Simulation summary

Within PBEsol+U, MgZnPbMnO$_6$ in R3 is found to have a conduction-band effective mass of 1.47 m_0. Within r²SCAN+SOC, Na$_2$CdSTe in P3m1 is found to have a conduction-band effective mass of 0.16 m_0. BaTa$_2$Se$_3$S$_3$ in Cm was studied in r2SCAN, where its conduction-band effective mass equals 0.99 m_0. Within r2SCAN, ordered Si$_{0.625}$Ge$_{0.375}$N$_2$ in P$\bar{1}$ is found to have a conduction-band effective mass of 0.44 m_0. Within r2SCAN, Ge$_3$S$_2$I$_2$ in C2/m is found to have a conduction-band effective mass of 0.20 m_0. Within r²SCAN+D3(BJ), a two-dimensional (2D) nanosheet of MgCd$_2$Cl$_6$ in C2/m (N = 3 layers) is found to have a conduction-band effective mass of 0.44 m_0. Within PBEsol, LiBaBiI$_5$Cl in P1 is found to have a conduction-band effective mass of 0.53 m_0. Within PBEsol+D3, K$_2$Cd$_2$F$_2$Br$_3$Cl in Pm is found to have a conduction-band effective mass of 0.44 m_0. Within BEEF-vdW, Zn3TlInSe6 in R3 is found to have a conduction-band effective mass of 0.07 m_0. KTlHgSnTe$_4$ in I222 was studied in SCAN, where its conduction-band effective mass equals 0.24 m_0. CuAuAl$_2$Se$_4$ in I$\bar{4}$ was studied in r2SCAN, where its conduction-band effective mass equals 0.13 m_0. A sheet of LiScI4 in C2/m (1 layer) was studied in LDA (remark: doubtful), where its conduction-band effective mass equals 0.67 m_0.